[ωB97X-D3(BJ)] gaseous Sb(NEtMe)2(OH), name: bis(ethylmethylamido)(hydroxo)antimony: Hirshfeld charge on the Sb atom = 0.49 e, least positive Hirshfeld charge on one ethylmethylamido ligand = -0.15 e, most positive Hirshfeld charge on one ethylmethylamido ligand = -0.12 e, Hirshfeld charge on the hydroxo ligand = -0.22 e
[ωB97X-D3(BJ)] gaseous SbMe2(tBu), name: (tert-butyl)dimethylantimony: Hirshfeld charge on the Sb atom = 0.25 e, Hirshfeld charge on each methyl ligand = -0.09 e, Hirshfeld charge on the tert-butyl ligand = -0.07 e